First-principles data

| Compound | Case | Functional | Remark | Vertical transition level relative to the valence band maximum of GaN, q = +1 → 0 [eV] | Structural relaxation energy after vertical charging, q = +1 to q = 0 [eV] | Vertical transition level relative to the valence band maximum of GaN, q = 0 → +1 [eV] | Structural relaxation energy after vertical charging, q = 0 to q = +1 [eV] | Mass-weighted distortion ΔQ (+1/0) [amu^½ Å] |
|---|---|---|---|---|---|---|---|---|
| a Ga vacancy near the interface of Al2SiO5 on GaN(0001) | 6.1 Å into the GaN from interface 1, the Ga face, (0001), of GaN against Al2SiO5, at a site bonded to 4 N | DFT-HSE06 | one site in one model; a metastable level; a broken-symmetry spin state; this method missed its lab check | 1.09 | 0.41 | 0.16 | 0.53 | 1.9 |
| an N vacancy near the interface of pseudomorphic Al0.5Ga0.5N on GaN(0001) | 6.1 Å into the Al0.5Ga0.5N from interface 1, the Ga face, (0001), of GaN against Al0.5Ga0.5N, at a site bonded to 2 Al + 2 Ga | DFT-HSE06 | one site in one model; one charge is only metastable; this method missed its lab check | 3.91 | 0.62 | 2.51 | 0.78 | 2.6 |